DFT results

* TiHf3S6Se2 (Cm): HSE06+D3 lattice constant a 13.65 Å, lattice constant b 3.597 Å, lattice constant c 12.44 Å, density 5.689 g/cm³, mean distance to the nearest neighbour 2.504 Å, β of the conventional cell 116.8 °
* Ir2Ti3Ge3 (P-62m), (10-10) face, 6.1 Å slab: DFT-r2SCAN computed band gap 0.00 eV
* CsPSSe2 (Immm): DFT-HSE06 computed band gap 2.40 eV
* Mo3TiGe7Si (Pm), neutral vacancy on the Ge sublattice (V_Ge) (next to 2 Ge, 2 Mo and 2 Ti), 24-site supercell, all Δμ = 0 relative to the elemental phases: DFT-PBEsol defect formation energy 2.86 eV
* Co7Ge3 (C2/m), (100) face, 12.0 Å slab: MACE-MPA-0 (machine-learned potential) surface energy 1.55 J/m²
* Zr3N2 (Immm), neutral vacancy on the N sublattice (V_N), in the zirconium-rich limit, using a cell of 35 atoms: PET-MAD-S 1.6 (machine-learned potential) defect formation energy 0.36 eV
* Ir3La7 (P63mc), neutral interstitial Ir (Ir_i), in the iridium-rich limit, using a cell of 40 atoms: DFT-r2SCAN defect formation energy -0.66 eV
* Zn2Cd3MgSe6 (Cm), As incorporated on the Se sublattice (As_Se) (site 4 of 6), sublattice concentration 1/18: TM (remark: doubtful: it includes the strain energy of another functional's geometry) substitution energy 2.27 eV
* Ga4In4Mg (I4/mmm), (001) face, 4.7 Å slab: DFT-PBEsol mean distance to the nearest neighbour 2.827 Å, distance between the film's outermost nuclei 3.138 Å, shortest distance between two atoms 2.674 Å
* Nb3Ta5C8 (R-3m): DFT-PBEsol density of states within about 0.4 eV of the Fermi level 0.333 states/eV per atom
* TiSi3C4 (Amm2), neutral Si vacancy (site 1 of 2), 64-atom cell, from the pure elements: DFT-HSE06 (remark: doubtful: it includes the strain energy of another functional's geometry) defect formation energy 5.01 eV
* Ni5Pt4Ir (P4/mmm), (101) face, 10.6 Å slab: DFT-HSE06 density of states within about 0.2 eV of the Fermi level 0.363 states/eV per atom, spin polarisation near the Fermi level -12.00 %, largest spin moment on one atom 1.436 μB
* InAlLa2O2 (P4mm): vdW-DF-C09 density of states within about 0.4 eV of the Fermi level 0.451 states/eV per atom
* TiCsSeS2 (P-1), (110) face, 13.7 Å slab: DFT-HSE06 computed band gap 1.15 eV
* InKCs2Br4 (P2/m), neutral interstitial K (K_i), periodic cell with 32 atoms: vdW-DF-cx net spin moment of the cell 1 μB, largest spin moment on one atom 0.527 μB
* Si11C3 (Cm), As incorporated on the Si sublattice (As_Si) (site 7 of 11), sublattice concentration 1/33: r2SCAN+SOC density of states within about 0.4 eV of the Fermi level 0.138 states/eV per atom
* BiLuO2 (R-3m), (11-20) face, 5.1 Å slab: DFT-r2SCAN mean distance to the nearest neighbour 2.192 Å, distance between the film's outermost nuclei 3.135 Å, shortest distance between two atoms 2.122 Å
* Zn6CdMgS8 (P-42m), Hg incorporated on the Zn sublattice (Hg_Zn) (site 1 of 3), sublattice concentration 1/12: DFT (LDA) (remark: doubtful: it includes the strain energy of another functional's geometry) substitution energy 1.30 eV
* RbKZrCl6 (I-4): MACE-MPA-0+D3(BJ) (machine-learned potential) transverse speed of sound in a polycrystal 1.313 km/s, elastic Debye temperature 142.8 K
* Si2GeSn (Ama2), neutral vacancy on the Si sublattice (V_Si) (next to 1 Ge and 3 Si), periodic cell with 32 atoms: DFT-r2SCAN largest shift of a host atom 2.523 Å
* Pb2K2AsSb (P3m1), Bi incorporated on the Sb sublattice (Bi_Sb), sublattice concentration 1/4: optB88-vdW computed widest gap near the Fermi level 0.440 eV, computed gap between filled and empty levels 0.440 eV
* ZrSc2N3 (Immm), (001) face, 14.3 Å slab: DFT-HSE06 density of states within about 0.2 eV of the Fermi level 0.251 states/eV per atom
* CuSrBa (P1), Zn incorporated on the Cu sublattice (Zn_Cu) (site 2 of 2), sublattice concentration 1/12: DFT-r2SCAN (remark: doubtful: the moment doesn't fit the electron count, so bands are partly filled on this k-mesh) net spin moment of the cell 1.91 μB, largest spin moment on one atom 0.065 μB
* RhNb5Ta2 (I4/mmm), neutral vacancy on the Rh sublattice (V_Rh), 32-site supercell, all Δμ = 0 relative to the elemental phases: r2SCAN+SOC (remark: doubtful: it includes the strain energy of another functional's geometry) defect formation energy 4.32 eV